According to DFT (r2SCAN), the (0001) surface of W2Be2C3 in P63/mmc has a surface energy γ of 1.45 J m⁻².
At the DFT (r2SCAN) level, Sr2AlSbO5 in I4/mmm, #139 shows a magnetization M of 0.00 μ_B/atom.
According to DFT (r2SCAN), Sn3Si3Bi in P-3, #147 has a formation enthalpy of 0.10 eV per atom.
At the HSE06+D3 level, Cu(OH)Br in P21/c shows a calculated bandgap of 2.87 eV.
According to G0W0@r²SCAN, Be3(BO3)2 in R-3c has a calculated Eg^dir (G0W0+SOC) of 7.42 eV and a calculated Eg,dir − Eg (G0W0+SOC) of 0.00 eV.
According to DFT (r2SCAN), LuInGa2O6 in Pbca, #61 has a formation enthalpy of -2.45 eV per atom.
At the DFT (r2SCAN) level, HfFe4Al8 in I4/mmm, #139 shows an energy released in the reaction with solid sulfur of 1.92 eV per S atom and a first-stage gravimetric S uptake capacity of 10.4 %.
According to DFT (r2SCAN), YFe4Ga8 in I4/mmm has a calculated density of 7.51 g/cm³, a cohesive energy (E_coh) of 3.74 eV per atom and a density of states at the Fermi level of 0.403 per eV per atom.
According to r²SCAN+U, CsCe2Cl6 in C2 has a calculated bandgap of 0.24 eV.
According to DFT (r2SCAN), Ti3CrRu8GaGe3 in Pm-3m, #221 has a formation enthalpy of -0.65 eV per atom.
At the DFT (r2SCAN) level, AlC2N in R-3m, #166 shows an atomic volume of 10.3 Å³/atom.
According to DFT (r2SCAN), Gd3RuO7 in Cmc21 has a G of 74 GPa and a modulus of elasticity in tension of 188 GPa.